Computed values

When In2Ga4PSb5 in P3m1 is calculated with r²SCAN, the volume is 29.3 Å³/atom. We ran optB86b-vdW on Ti4Mo in C2/m and found that its volume is 16.4 Å³/atom.